First-principles data

Crystal & Case & Method & Remark & Share of the conduction band minimum on layer 1 from the bottom [%] & Share of the conduction band minimum on layer 2 from the bottom [%] & Share of the conduction band minimum on layer 3 from the bottom [%] & Share of the conduction band minimum on layer 4 from the bottom [%] \\
\hline
4-layer stack of InSe in AbbA BccB CaaC AbbA stacking & sites lettered from the bottom, anions in capitals & rev-vdW-DF2 with spin-orbit coupling & not checked against measurements & 21 & 26 & 28 & 25 \\
a 4-layer stack of H-MoTe2 in AbA BcB AbA BcB stacking & sites lettered from the bottom, anions in capitals & r2SCAN+rVV10 & not checked against measurements & 15 & 30 & 42 & 13 \\